formula & space group & case & theory & remark & result & measured \\
\hline
Ni2PAs & P3m1 & - & GGA-PBEsol & - & lattice constant a 3.497 Å; lattice constant c 4.913 Å & - \\
Al$_{2}$GaF$_{9}$ & P$\bar{3}$m1 & - & LDA & - & mean electron mass 0.57 m_e & - \\
GaAl$_{2}$PAs$_{2}$ & P3m1 & neutral aluminum vacancy defect (next to 1 As and 3 P), 24-site supercell & r²SCAN+D3(BJ) & - & calculated widest gap near the Fermi level 1.602 eV; calculated gap between filled and empty levels 0.000 eV & - \\
lead titanate & R3m & - & GGA-PBE & - & lattice constant a 5.640 Å; density 7.783 g/cm³; mean distance to the nearest neighbour 1.997 Å; mean distance from Pb to its 12 nearest neighbours 2.859 Å & PbTiO3 (P4mm): density = 7.9 g/cm³ (single crystal) \\
BiSbSTe$_{2}$ & R3m & isolated sheet, layer count 1 & LDA+SOC & - & hole mass (harmonic mean over directions) 0.238 m_e & - \\
ScVAs2Br2 & Pm & sheet, 1 layer & HSE06 & doubtful & ionization energy 5.52 eV & - \\
W2SeTe3 & P3m1 & - & rev-vdW-DF2 & - & lattice constant a 3.476 Å; lattice constant c 13.86 Å & - \\
A-type scandium oxide & - & (0001)-oriented surface, t$_{film}$ = 16.6 Å & LDA & doubtful: it includes the strain energy of another functional's geometry & surface energy 0.94 J/m2 & - \\